Simulation summary

Compound  Space group  System  Method  Remark  Result
Rh5PtAl6  C2/m  cadmium replacing aluminum (next to 6 Al, 2 Pt and 6 Rh), 1 out of 18  PBEsol  -  substitution energy 1.89 eV
Pt2AuAg8  C2/m  (100) surface, 7.0 Å film  PBEsol  -  work function 5.10 eV
Mg4Au3Ge  P4/mmm  neutral germanium antisite on the magnesium site (next to 8 Au and 6 Mg), simulation box of 32 atoms  r2SCAN  doubtful  density of states within about 0.4 eV of the Fermi level 0.264 states/eV per atom
CoAg2Cu  P3m1  cadmium replacing copper (next to 3 Ag, 3 Co and 6 Cu), Cd doping level: 16.7%  PBEsol  -  density of states within about 0.4 eV of the Fermi level 0.604 states/eV per atom; spin polarisation near the Fermi level -49.99 %; net spin moment of the cell 9.854 μB; largest spin moment on one atom 1.776 μB
Hf4Sb2AsP  -  (11-20)-oriented film, thickness ~8 Å, Bi replacing the outermost P atoms  vdW-DF3-opt2  -  work function 4.38 eV
HfSn3S4Se4  Cm  -  r2SCAN+rVV10+SOC  doubtful: it includes the strain energy of another functional's geometry  formation energy -0.77 eV per atom
Sr2CuCrO3S  P4/nmm  -  r2SCAN+rVV10  -  magnetic moment 0.38 μB per atom
V2In  I4/mmm  (110) surface plane, d_slab = 11.2 Å  optB88-vdW  -  work function 4.67 eV